Simulation summary

## HgMg4Se2Te3 [#44], fixed Mg4MnSe2Te3 cell
MACE-MPA-0 (machine-learned potential) results
remark: without LO-TO splitting
highest-frequency Γ mode without LO–TO splitting: 283 cm-1

## InO4P [#141]
PET-OMAD-S (machine-learned potential) results
remark: without LO-TO splitting
highest-frequency Γ mode without LO–TO splitting: 1028 cm-1

## As2Ga3P [#186]
r2SCAN meta-GGA results
remark: without LO-TO splitting
highest-frequency Γ mode without LO–TO splitting: 375 cm-1

## vacancy-ordered double perovskite Cl6Cs2Hf
r2SCAN meta-GGA results
remark: without LO-TO splitting
highest-frequency Γ mode without LO–TO splitting: 326 cm-1

## LaAuTe2 [Pnnm]
DFT (PBEsol) results
remark: without LO-TO splitting
highest-frequency Γ mode without LO–TO splitting: 180 cm-1

## O8SnSr6 [#225]
DFT (PBEsol) results
remark: without LO-TO splitting
highest-frequency Γ mode without LO–TO splitting: 487 cm-1

## Al2As3In2N [#38]
PET-OMAD-S (machine-learned potential) results
remark: without LO-TO splitting
highest-frequency Γ mode without LO–TO splitting: 595 cm-1

## Ca2GeO10Si3 [#2]
DFT (PBEsol) results
remark: without LO-TO splitting
highest-frequency Γ mode without LO–TO splitting: 979 cm-1

## F6MnRb2Ta [#225]
HSE06 hybrid DFT results
remark: without LO-TO splitting
highest-frequency Γ mode without LO–TO splitting: 504 cm-1

## AgGaSTe [#24]
PET-OMAD-S (machine-learned potential) results
remark: without LO-TO splitting
highest-frequency Γ mode without LO–TO splitting: 310 cm-1

## Na2PbCdCl6 [R3], +0.5% uniaxial strain along [1-100]
r2SCAN meta-GGA results
remark: without LO-TO splitting
highest-frequency Γ mode without LO–TO splitting: 247 cm-1

## Ir2ZnGe [P4/mmm]
HSE06 hybrid DFT results
remark: without LO-TO splitting
highest-frequency Γ mode without LO–TO splitting: 258 cm-1

## AlO4Ta [#65]
DFT (PBEsol) results
remark: without LO-TO splitting
highest-frequency Γ mode without LO–TO splitting: 838 cm-1

## Pt3Pd2 [P-3m1], on the lattice of Pt3Au2
DFT (PBEsol) results
remark: without LO-TO splitting
highest-frequency Γ mode without LO–TO splitting: 171 cm-1

## MgSc2Al [Fm-3m]
PET-OMAD-S (machine-learned potential) results
remark: without LO-TO splitting
highest-frequency Γ mode without LO–TO splitting: 282 cm-1

## BiInSb2Te6 [#44]
PET-OMAD-S (machine-learned potential) results
remark: without LO-TO splitting
highest-frequency Γ mode without LO–TO splitting: 141 cm-1

## BePPb2Sb3Zn [#1]
PET-OMat-S (machine-learned potential) results
remark: without LO-TO splitting
highest-frequency Γ mode without LO–TO splitting: 536 cm-1

## N5Nb2Ta2Ti [#156]
PET-OMAD-S (machine-learned potential) results
remark: without LO-TO splitting
highest-frequency Γ mode without LO–TO splitting: 615 cm-1

## CuTi3 [#123]
DFT (PBEsol) results
remark: without LO-TO splitting
highest-frequency Γ mode without LO–TO splitting: 274 cm-1

## Cd3HgS3Te [#25]
PET-MAD-S 1.6 (machine-learned potential) results
remark: without LO-TO splitting
highest-frequency Γ mode without LO–TO splitting: 269 cm-1

## Ba4SrTe5 [R-3m], +1.2% uniaxial strain along [0001]
SevenNet-0 (machine-learned potential) results
remark: without LO-TO splitting
highest-frequency Γ mode without LO–TO splitting: 107 cm-1

## BaBiLi2P [#107]
PET-MAD-S 1.6 (machine-learned potential) results
remark: without LO-TO splitting
highest-frequency Γ mode without LO–TO splitting: 354 cm-1

## Ba2La2O2S3 [C2/m]
r2SCAN meta-GGA results
remark: without LO-TO splitting
highest-frequency Γ mode without LO–TO splitting: 526 cm-1

## Sn2S3Se [Ima2], -2% biaxial strain in the (001) plane
DFT (PBEsol) results
remark: without LO-TO splitting
highest-frequency Γ mode without LO–TO splitting: 312 cm-1